DFT results

At the SevenNet-0 (machine-learned potential) level, the AuAg(11-20) surface (#187) (slab thickness = 7.3 Å) shows a surface formation energy of 0.9 J/m².

According to PET-OMat-S (machine-learned potential), Li₂PdH₄ (#139) has an E_f of -0.3 eV/atom.

At the DFT (PBEsol) level, the point defect Va_Si⁰ in GeSi₂O₆ (#5) (36-atom supercell) (remark: doubtful) shows a calculated E_gap (HOMO-LUMO) of 0.375 eV.

At the r2SCAN+D3(BJ) level, Mg3I5Cl (P31m) shows a cell volume per atom of 33 Å³/atom.